Computed values

We ran r2SCAN on Mn2FeIr2CoAlGa in Pmm2 (1 + 1 superlattice) and found that its largest atomic spin magnetic moment is 3.521 μ_B.